SrAgTl2Cl5 (space group Cmc2_1, #36) | r²SCAN+rVV10 | mean Tl Bader volume 30.1 Å3 | mean Ag Bader volume 21.8 Å3 | mean Sr Bader volume 18.6 Å3 | mean Cl Bader volume 30.5 Å3
SnRh2BaP (space group I4mm, #107) | DFT-r2SCAN | lightness (L*) 73 | a* value 2 | CIELAB b* 7 | C* value in CIELAB color space 7
Al2NiTi6 (space group P-62m, #189) | DFT-r2SCAN | DOS at EF 0.96 per eV per atom
In3Sr2 (space group Fdd2, #43) | DFT-r2SCAN | electric field gradient (EFG) Vzz at strontium nuclei -0.77 ×10²¹ V/m² | EFG asymmetry (Sr) 0.85 | magnitude of the Sr quadrupole coupling constant 5.68 MHz | highest Sr NQR frequency 0.889 MHz
InAuCa4N2 (space group Amm2, #38) | DFT-r2SCAN | elastic stiffness C11 120 GPa | elastic stiffness C12 26.3 GPa | elastic stiffness C13 38.4 GPa | elastic stiffness C22 112 GPa | elastic stiffness C23 28.0 GPa | elastic stiffness C33 75.5 GPa
BeKP (space group Pnma, #62) | DFT-r2SCAN | electron effective mass me* along the b direction 0.65 m_0 | electron effective mass along the a axis 1.8 m_0 | me*[001] 15 m_0
ScTi2TaN4 (space group P2/m) | DFT-r2SCAN | V/N 10.2 Å^3/atom
PtCrZr2 (space group P4/mmm, #123) | DFT-r2SCAN | DOS at EF 0.72 per eV per atom
BaCaMg2Au4 (space group R-3m) | DFT-r2SCAN | V/N 24.6 Å^3/atom
FrIF6 (space group R-3, #148) | r²SCAN shifted to the HSE06 gap with spin–orbit coupling | ordinary-ray index of refraction at a wavelength of 589 nm 1.69 | c-axis refractive index at 589 nm 1.70
C6H12ClNO3 (space group P2_1, #4) | r²SCAN+rVV10 shifted to the HSE06 gap | refractive index extrapolated to infinite wavelength 1.61 | ε_inf 2.61 | optical constant n at 589 nm 1.63 | long-wavelength Δn 0.076 | birefringence at a wavelength of 589 nm 0.080 | Abbe's number 62
SrMgIn (space group P4/nmm) | DFT-r2SCAN | volume-normalized absorption cross section of a small nanosphere in water (400–700 nm) 22 μm²/μm³ | volume-normalized absorption cross section of a small nanosphere in water (700–1350 nm) 6.3 μm²/μm³
Zn5In2S8 (space group I-4m2) | DFT-r2SCAN | effective mass of electrons 0.21 m_0
NbLaSi3 (space group P6_3/mmc, #194) | DFT-r2SCAN | average net Bader charge per La atom 1.53 e | average net Bader charge per Nb atom 0.80 e | average net Bader charge per Si atom -0.78 e
cotunnite-type CaH2 (space group Pnma, #62) | DFT-r2SCAN | electron effective mass me* along the b direction 0.55 m_0 | electron effective mass along the a axis 0.90 m_0 | me*[001] 1.1 m_0
C15H15MnN4O5 (space group P-1, #2) | r²SCAN+rVV10 shifted to the HSE06 gap | photon energy at which the direct absorption coefficient reaches 1 μm⁻¹ 4.70 eV | theoretical E_onset − Eg 0.03 eV | photon energy at which the direct absorption coefficient reaches 10 μm⁻¹ 4.72 eV | α_direct at λ = 589 nm 0.00 per μm | maximum theoretical PV efficiency for a 0.5-micrometer-thick absorber (direct absorption only) 0.0 %
Ga3Au6La2 (space group R-3c, #167) | DFT-r2SCAN | resistivity–mean free path product along the worst axis 28.2 ×10⁻¹⁶ Ω m²
stillwellite-type BaBPO5 | r²SCAN shifted to the HSE06 gap | photon energy at which the direct absorption coefficient reaches 1 μm⁻¹ 8.39 eV | theoretical E_onset − Eg 0.86 eV | photon energy at which the direct absorption coefficient reaches 10 μm⁻¹ 8.78 eV | α_direct at λ = 589 nm 0.00 per μm | maximum theoretical PV efficiency for a 0.5-micrometer-thick absorber (direct absorption only) 0.0 %
Zn4Sr3Si4 (space group Immm, #71) | DFT-r2SCAN | imaginary part of the interband dielectric function at 0.5 eV 12 | imaginary part of the interband dielectric function at 0.75 eV 15 | imaginary part of the interband dielectric function at 1 eV 13 | imaginary part of the interband dielectric function at 1.25 eV 14 | imaginary part of the interband dielectric function at 1.5 eV 8.4 | imaginary part of the interband dielectric function at 2 eV 12
RbTl2ZnCl5 (space group I4/mcm) | r²SCAN+rVV10 | average net Bader charge per Rb atom 0.88 e | average net Bader charge per Tl atom 0.75 e | average net Bader charge per Zn atom 1.16 e | average net Bader charge per Cl atom -0.71 e
AuTl2F8 (space group C2/m, #12) | DFT-r2SCAN | electric field gradient (EFG) Vzz at thallium nuclei 18.8 ×10²¹ V/m² | EFG asymmetry (Tl) 0.63
InCuPd4 (space group C2/m, #12) | DFT-r2SCAN | unscreened Drude plasma energy 6.07 eV | smallest eigenvalue of the unscreened plasma frequency tensor 5.82 eV | −Re(ε)/Im(ε) at a wavelength of 633 nm 0.45 | percentage of solar radiation absorbed by an opaque slab 34 % | visible light transmission (VLT) through a 10 nm film 30 % | hyperbolic window width 0.00 eV
Y3MnTe (space group P21/m) | r²SCAN+rVV10 | Y 4d projected DOS at the Fermi level (states/eV per Y atom) 0.85 | Mn 3d projected DOS at the Fermi level (states/eV per Mn atom) 0.44 | Te 5s projected DOS at the Fermi level (states/eV per Te atom) 0.013 | Te 5p projected DOS at the Fermi level (states/eV per Te atom) 0.074
C11H9NO2 (space group P-1, #2) | DFT-HSE06 | theoretical minimum vertical gap between the valence and conduction bands 2.58 eV | theoretical band gap in the presence of spin-orbit coupling 2.46 eV